DFT results

tetragonal In2Ni2Co2ZrHf (P-4m2, #115) / BEEF-vdW (remark: doubtful) / energy of mixing ΔE_mix (reference states: HfCoNiIn and ZrCoNiIn, both in space group F-43m) 0.656 meV/atom